Calculated properties

- orthorhombic InTaO₄ (Cmmm), +1.5% [010]/[100] shear strain: r²SCAN lowest optical phonon at the zone centre (negative if imaginary) 10.41 cm⁻¹, mean electronic relative permittivity 4.580, long-wavelength refractive index (mean over directions) 2.140
- orthorhombic TaCu₂ (Fmmm): LDA volume 13.0 Å³ per atom
- Sr2Zn3Al (P-6m2): r²SCAN+SOC energy of formation -0.25 eV per atom
- SiN2 (Pa-3), +1% uniaxial strain along [111]: M05 calculated band gap 7.15 eV
- hexagonal Cs₂Zn₂AsSb (P6̄m2): HSE06 volume 34.1 Å³ per atom
- rhombohedral Ta₅Si (R3̄m): r²SCAN+D3(BJ)-ATM density of states within about 0.2 eV of the Fermi level 0.739 states/eV per atom
- trigonal Ba₃HfZrTiO₉ (P3m1), (0001) plane strained biaxially by +2%: r²SCAN lowest optical phonon at the zone centre (negative if imaginary) 70.42 cm⁻¹
- rhombohedral FePtO₃ (R3̄): GGA-PBEsol (remark: not the ground state) density of states within about 0.2 eV of the Fermi level 0.895 states/eV per atom, largest spin moment on one atom 3.452 μB